DFT results

crystal; space group; method; refractive index anisotropy (Δn); refraction index
orthorhombic Na2Nb3O9Rb; Pmc2_1; r2SCAN, of the electrons alone, at long wavelengths; 0.162; 2.202